G0W0 with the Wannier-Mott model (from r²SCAN) run on FeOCl-type titanium nitride bromide finished: energy of the lowest-lying direct excitonic state at the G₀W₀+BSE level = 1.45 eV
G0W0 with the Wannier-Mott model (from r²SCAN) run on ZrTiN2Cl2 (space group P2_1/m, No. 11) finished: energy of the lowest-lying direct excitonic state at the G₀W₀+BSE level = 2.20 eV
G0W0 with the Wannier-Mott model (from r²SCAN) run on MgZnS2 (space group I-42d) finished: energy of the lowest-lying direct excitonic state at the G₀W₀+BSE level = 4.44 eV
G0W0 with the Wannier-Mott model (from r²SCAN) run on Lu3SeSF5 (space group R3m) finished: energy of the lowest-lying direct excitonic state at the G₀W₀+BSE level = 4.15 eV
G0W0 with the Bethe-Salpeter equation (from r²SCAN) run on caesium tribromide (CsBr3) (space group Pnma, No. 62) finished: energy of the lowest-lying direct excitonic state at the G₀W₀+BSE level = 2.65 eV, calculated exciton binding energy E_b accounted for in the optical band gap = 2.00 eV
G0W0 with the Wannier-Mott model (from r²SCAN) run on YTh2SiN5 (space group Ccce, No. 68) finished: energy of the lowest-lying direct excitonic state at the G₀W₀+BSE level = 2.51 eV
G0W0 with the Bethe-Salpeter equation (from r²SCAN) run on Rb2Sn(CO3)2 (space group R-3m, No. 166) finished: energy of the lowest-lying direct excitonic state at the G₀W₀+BSE level = 4.52 eV, calculated exciton binding energy E_b accounted for in the optical band gap = 0.81 eV
G0W0 with the Bethe-Salpeter equation (from r²SCAN) run on SrBe(CN2)2 (space group I-42d, No. 122) finished: energy of the lowest-lying direct excitonic state at the G₀W₀+BSE level = 5.89 eV, calculated exciton binding energy E_b accounted for in the optical band gap = 1.12 eV
G0W0 with the Bethe-Salpeter equation (from r²SCAN) run on dipotassium peroxide (K2O2) (space group Immm, No. 71) finished: energy of the lowest-lying direct excitonic state at the G₀W₀+BSE level = 3.51 eV, calculated exciton binding energy E_b accounted for in the optical band gap = 1.92 eV
G0W0 with the Bethe-Salpeter equation (from r²SCAN) run on bridgmanite (magnesium metasilicate) (space group Pnma, No. 62) finished: energy of the lowest-lying direct excitonic state at the G₀W₀+BSE level = 9.05 eV, calculated exciton binding energy E_b accounted for in the optical band gap = 0.57 eV
G0W0 with the Bethe-Salpeter equation (from r²SCAN) run on Li3TaSe4 (space group P-43m, No. 215) finished: energy of the lowest-lying direct excitonic state at the G₀W₀+BSE level = 3.36 eV, calculated exciton binding energy E_b accounted for in the optical band gap = 1.57 eV
G0W0 with the Bethe-Salpeter equation (from r²SCAN) run on rhombohedral LaAlO3 (space group R-3c) finished: energy of the lowest-lying direct excitonic state at the G₀W₀+BSE level = 5.81 eV, calculated exciton binding energy E_b accounted for in the optical band gap = 0.33 eV
G0W0 with the Bethe-Salpeter equation (from r²SCAN) run on NaMg2PCl2 (space group P-3m1, No. 164) finished: energy of the lowest-lying direct excitonic state at the G₀W₀+BSE level = 4.04 eV, calculated exciton binding energy E_b accounted for in the optical band gap = 0.30 eV
G0W0 with the Bethe-Salpeter equation (from r²SCAN) run on CaB4O7 (space group Pmn21) finished: energy of the lowest-lying direct excitonic state at the G₀W₀+BSE level = 9.74 eV, calculated exciton binding energy E_b accounted for in the optical band gap = 1.29 eV
G0W0 with the Wannier-Mott model (from r²SCAN) run on BaMgAsH (space group P31m) finished: energy of the lowest-lying direct excitonic state at the G₀W₀+BSE level = 2.85 eV
G0W0 with the Wannier-Mott model (from r²SCAN) run on KNaLiP (space group F-43m, No. 216) finished: energy of the lowest-lying direct excitonic state at the G₀W₀+BSE level = 2.88 eV
G0W0 with the Bethe-Salpeter equation (from r²SCAN) run on CsLi2BS3 (space group Pnma, No. 62) finished: energy of the lowest-lying direct excitonic state at the G₀W₀+BSE level = 3.97 eV, calculated exciton binding energy E_b accounted for in the optical band gap = 1.48 eV
G0W0 with the Wannier-Mott model (from r²SCAN) run on TlI (space group Cmcm) finished: energy of the lowest-lying direct excitonic state at the G₀W₀+BSE level = 3.21 eV
G0W0 with the Bethe-Salpeter equation (from r²SCAN) run on Pb3Mg3(TeO6)(PO4)2 (space group P321, No. 150) finished: energy of the lowest-lying direct excitonic state at the G₀W₀+BSE level = 5.41 eV, calculated exciton binding energy E_b accounted for in the optical band gap = 0.56 eV
G0W0 with the Wannier-Mott model (from r²SCAN) run on Ba3SbI3 (space group Pm-3m, No. 221) finished: energy of the lowest-lying direct excitonic state at the G₀W₀+BSE level = 1.88 eV
G0W0 with the Bethe-Salpeter equation (from r²SCAN) run on Li5TiP3 (space group Imm2, No. 44) finished: energy of the lowest-lying direct excitonic state at the G₀W₀+BSE level = 2.27 eV, calculated exciton binding energy E_b accounted for in the optical band gap = 0.31 eV
G0W0 with the Bethe-Salpeter equation (from r²SCAN) run on ZrSnCl6 (space group R-3, No. 148) finished: energy of the lowest-lying direct excitonic state at the G₀W₀+BSE level = 3.71 eV, calculated exciton binding energy E_b accounted for in the optical band gap = 0.50 eV
G0W0 with the Bethe-Salpeter equation (from r²SCAN) run on Sr2BN2Cl (space group Pnma, No. 62) finished: energy of the lowest-lying direct excitonic state at the G₀W₀+BSE level = 4.29 eV, calculated exciton binding energy E_b accounted for in the optical band gap = 0.60 eV
G0W0 with the Bethe-Salpeter equation (from r²SCAN) run on beryllium sulphate (BeSO4) (space group P3_121, No. 152) finished: energy of the lowest-lying direct excitonic state at the G₀W₀+BSE level = 9.58 eV, calculated exciton binding energy E_b accounted for in the optical band gap = 1.53 eV